Computed values

La3Ag3Zn8 in C2/m, neutral La vacancy (site 2 of 2), 28-atom cell, from the pure elements by WC (remark: doubtful: it includes the strain energy of another functional's geometry) => formation energy 4.1 eV
HfTaSe2Te2 in P-1, neutral Te vacancy (VTe) (next to 1 Hf and 2 Ta), 24-atom host supercell, chemical potentials taken from the elemental phases by vdW-DF-cx (remark: doubtful: it includes the strain energy of another functional's geometry) => formation energy 2.6 eV
TiNbWRu in Pmmm, neutral Nb-on-Ru antisite defect (NbRu), 32-atom host supercell, chemical potentials taken from the elemental phases by PET-OMat-S (machine-learned potential) => formation energy 1.3 eV
CrNi14Cu in P4/mmm, neutral Ni vacancy (site 2 of 5), 32-atom cell, from the pure elements by DFT (PBEsol) => formation energy 1.5 eV
BaTe in Pm-3m, neutral Te vacancy (VTe), 32-atom cell, Ba-rich growth conditions by DFT (r2SCAN) => formation energy 0.1 eV
ordered PbS0.25Se0.75 in Pmm2, neutral Cu interstitial (Cu_i), 32-atom host supercell, chemical potentials taken from the elemental phases by PET-OMat-S (machine-learned potential) (remark: doubtful: it includes the strain energy of another functional's geometry) => formation energy 1.0 eV
Mo2IrRh5 in Amm2, neutral Rh vacancy (VRh) (site 3 of 3), 32-atom host supercell, chemical potentials taken from the elemental phases by DFT (PBEsol) => formation energy 2.6 eV
Co3GaGe2 in P6/mmm, neutral O interstitial (O_i), 36-atom host supercell, chemical potentials taken from the elemental phases by DFT (PBEsol) (remark: doubtful) => formation energy -0.2 eV
Fe3GaSi2 in P6/mmm, neutral C interstitial (C_i), 36-atom host supercell, chemical potentials taken from the elemental phases by MACE-MPA-0 (machine-learned potential) => formation energy 1.6 eV
Mg2RuGa3 in R-3m, neutral Mg vacancy (VMg), 24-atom host supercell, chemical potentials taken from the elemental phases by DFT (PBEsol) => formation energy 1.4 eV
ordered BeHgS0.5Te1.5 in Pmm2, neutral S-on-Te antisite defect (STe) (next to 2 Be), 32-atom host supercell, chemical potentials taken from the elemental phases by hybrid DFT (HSE06) (remark: doubtful: it includes the strain energy of another functional's geometry) => formation energy -0.4 eV
SnGe7Se7Te in Pmm2, neutral Se interstitial, 32-atom cell, from the pure elements by SOGGA (remark: doubtful: it includes the strain energy of another functional's geometry) => formation energy 1.2 eV
ordered Ge0.5SiSn0.5C in P63mc, neutral Ge vacancy (VGe), 36-atom host supercell, chemical potentials taken from the elemental phases by DFT (PBEsol) => formation energy 0.0 eV
SnPt4Se10 in P-3m1, neutral Se vacancy (site 4 of 5), 45-atom cell, from the pure elements by r²SCAN+D3(BJ) => formation energy 2.2 eV
HfSnPtS6 in P3m1, neutral Pt-on-Sn antisite, 36-atom cell, from the pure elements by DFT (PBEsol) (remark: doubtful: it includes the strain energy of another functional's geometry) => formation energy -0.2 eV
Y4Ir7Ge6 in Im-3m, neutral Y-on-Ir antisite (4-fold site), 34-atom cell, from the pure elements by hybrid DFT (HSE06) (remark: doubtful: it includes the strain energy of another functional's geometry) => formation energy 2.4 eV